Q: What does r2SCAN meta-GGA give for Sc3O2S2 (P-6m2, no. 187)?
A: The calculated density is 3.71 g/cm3, the energy above the lowest-energy combination of other phases is 26 meV/atom, the cohesive energy is 6.34 eV/atom and the DOS at the Fermi level is 0.24 per eV per atom.

Q: What does optB86b-vdW give for 1T-PtTe2?
A: The calculated density is 9.96 g/cm3, the energy above the lowest-energy combination of other phases is -72 meV/atom and the DOS at the Fermi level is 0.46 per eV per atom.
In experiments on PtTe2 (P-3m1), the density is 10.16 g/cm³ (moncheite).

Q: What does r2SCAN meta-GGA give for BaAu2Ge2 (I4/mmm, no. 139)?
A: The calculated density is 9.83 g/cm3, the energy above the lowest-energy combination of other phases is 14 meV/atom, the cohesive energy is 3.85 eV/atom and the DOS at the Fermi level is 0.35 per eV per atom.

Task: estimate the r2SCAN meta-GGA result for hexagonal BaAl2O4 (P63).
Answer: calculated density 4.07 g/cm3, energy above the lowest-energy combination of other phases -23 meV/atom and cohesive energy 6.27 eV/atom

Q: What does r2SCAN meta-GGA give for Cu6Cr3RhMo4O24 (P1)?
A: The calculated density is 5.60 g/cm3, the energy above the lowest-energy combination of other phases is 96 meV/atom and the cohesive energy is 5.00 eV/atom.

Q: What does r2SCAN meta-GGA give for Zn2Pt3O8 (C2/m)?
A: The calculated density is 9.34 g/cm3, the energy above the lowest-energy combination of other phases is 56 meV/atom and the cohesive energy is 4.18 eV/atom.

Q: What does r2SCAN meta-GGA give for Mg2ZnSb2 (P3m1)?
A: The calculated density is 4.81 g/cm3, the energy above the lowest-energy combination of other phases is 19 meV/atom and the cohesive energy is 2.34 eV/atom.

Task: estimate the r²SCAN+rVV10 result for Hg2SiSe4 (I-42m, no. 121).
Answer: calculated density 6.46 g/cm3, energy above the lowest-energy combination of other phases 15 meV/atom and cohesive energy 2.80 eV/atom

Task: estimate the rev-vdW-DF2 result for TaPo2Te3 (Cmcm, no. 63).
Answer: calculated density 8.57 g/cm3, energy above the lowest-energy combination of other phases 84 meV/atom and DOS at the Fermi level 0.52 per eV per atom

Q: What does r²SCAN+U give for Tl2VO3 (Pnma, no. 62)?
A: The calculated density is 7.25 g/cm3 and the energy above the lowest-energy combination of other phases is 40 meV/atom.

Q: What does r2SCAN meta-GGA give for MgAlTi6N8 (Fm-3m)?
A: The calculated density is 4.99 g/cm3, the energy above the lowest-energy combination of other phases is 55 meV/atom, the cohesive energy is 6.25 eV/atom and the DOS at the Fermi level is 0.27 per eV per atom.

Task: estimate the r2SCAN meta-GGA result for BaCu2TiTe4 (P3121, no. 152).
Answer: calculated density 5.49 g/cm3, energy above the lowest-energy combination of other phases 101 meV/atom and cohesive energy 3.75 eV/atom

Task: estimate the r2SCAN meta-GGA result for KHgSbTe3 (Pmn21, no. 31).
Answer: calculated density 5.27 g/cm3, energy above the lowest-energy combination of other phases 11 meV/atom and cohesive energy 2.25 eV/atom

Q: What does r2SCAN meta-GGA give for Y3InTe6 (R3)?
A: The calculated density is 5.41 g/cm3, the energy above the lowest-energy combination of other phases is 92 meV/atom and the cohesive energy is 4.13 eV/atom.

Task: estimate the r2SCAN meta-GGA result for KReO4 (I41/amd).
Answer: calculated density 4.15 g/cm3, energy above the lowest-energy combination of other phases 32 meV/atom and cohesive energy 5.32 eV/atom
In experiments on KReO4 (tetragonal, I41/a), the density is 4.68 g/cm³.

Task: estimate the r²SCAN+rVV10 result for Ag3Sn (P63/mmc, no. 194).
Answer: calculated density 9.94 g/cm3, energy above the lowest-energy combination of other phases 3 meV/atom, cohesive energy 3.24 eV/atom and DOS at the Fermi level 0.26 per eV per atom
Measurements on Ag3Sn (Cu3Ti type (oP8), Pmmn) find a density of 9.93 g/cm³.

Q: What does r²SCAN+rVV10 give for InSnS2 (P4/mmm, no. 123)?
A: The calculated density is 5.33 g/cm3, the energy above the lowest-energy combination of other phases is 141 meV/atom, the cohesive energy is 3.55 eV/atom and the DOS at the Fermi level is 0.29 per eV per atom.

Q: What does r2SCAN meta-GGA give for SnSiO4 (P21/c)?
A: The calculated density is 5.98 g/cm3 and the cohesive energy is 5.49 eV/atom.

Q: What does r2SCAN meta-GGA give for Nb4Mo2C5 (C2/m, no. 12)?
A: The calculated density is 7.93 g/cm3, the energy above the lowest-energy combination of other phases is 81 meV/atom, the cohesive energy is 7.26 eV/atom and the DOS at the Fermi level is 0.43 per eV per atom.

Task: estimate the r²SCAN+U result for La2Cu2O5 (Pbam, no. 55).
Answer: calculated density 7.17 g/cm3

Task: estimate the r2SCAN meta-GGA result for NaTaS2 (P-6m2).
Answer: calculated density 6.26 g/cm3, energy above the lowest-energy combination of other phases 14 meV/atom and cohesive energy 5.09 eV/atom

Q: What does r2SCAN meta-GGA give for NaCaDyZn3O6 (P212121, no. 19)?
A: The calculated density is 6.13 g/cm3.

Q: What does r2SCAN meta-GGA give for BaLa4Ti4O15 (P-3, no. 147)?
A: The calculated density is 6.11 g/cm3, the energy above the lowest-energy combination of other phases is 21 meV/atom and the cohesive energy is 6.88 eV/atom.

Q: What does r2SCAN meta-GGA give for La4O4Se2S (Amm2, no. 38)?
A: The calculated density is 5.90 g/cm3, the energy above the lowest-energy combination of other phases is 2 meV/atom and the cohesive energy is 6.33 eV/atom.